Simulation summary

ωB97M-V//ωB97X-D3(BJ) run on gaseous Pt(PF3)3, name: tris(trifluorophosphine)platinum finished: Pt 5d AO contribution to the ionized MO (vertical ionization) = 42 %, P 3p AO contribution to the ionized MO (vertical ionization) = 21 %, P 3s AO contribution to the ionized MO (vertical ionization) = 18 %, F 2p AO contribution to the ionized MO (vertical ionization) = 12 %, hole-orbital weight outside the occupied free-atom shells (vertical ionization) = 6 %, root-mean-square radius of the orbital emptied on vertical ionisation = 1.9 angstrom